rhombohedral ordered Sn0.2Si0.3Ge0.5 (#160) by rev-vdW-DF2 (remark: doubtful: it includes the strain energy of another functional's geometry) => energy of formation 0.1 eV/atom
ordered W0.5Mo0.5Se2, 2D sheet by HSEsol (remark: doubtful: the step to a band edge, which was taken from another method's bands, may not hold here) => electron affinity 5.1 eV
tetragonal CoNiSi4 (#129) by GGA-PBEsol => lattice constant a 3.762 Å, lattice constant c 10.74 Å, density 5.026 g/cm³, mean distance to the nearest neighbour 2.292 Å, shortest distance between two atoms 2.275 Å
orthorhombic ordered Si0.5Ge0.5O2 (#65), (010)-oriented surface, 9.3 Å thick film by GGA-PBE => mean distance to the nearest neighbour 1.820 Å, distance between the film's outermost nuclei 8.526 Å, shortest distance between two atoms 1.721 Å
trigonal ordered WSe0.25Te1.75 (#156), W-site Sb (SbW) (site 2 of 4), 1 out of 12 by MACE-MPA-0 (machine-learned potential) (remark: doubtful: it includes the strain energy of another functional's geometry) => substitution energy 2.5 eV
orthorhombic ordered Zr0.5Ti0.5Si2 (#22), Si-site As (AsSi) (next to 9 Si, 2 Ti and 3 Zr), doped with 6.25% arsenic by GGA-PBEsol => lattice constant a 4.932 Å, lattice constant b 8.433 Å, lattice constant c 8.744 Å, mean distance from the doped site to its 14 nearest neighbours 2.914 Å, change in volume per atom 0.427 %
orthorhombic PdNiGe2 (#31), (010)-oriented surface, 11.2 Å thick film by optB88-vdW (remark: doubtful: it includes the strain energy of another functional's geometry) => surface energy 1.5 J/m2
WMo (Imma), (001) surface, 13.3 Å film by GGA-PBEsol => work function 4.8 eV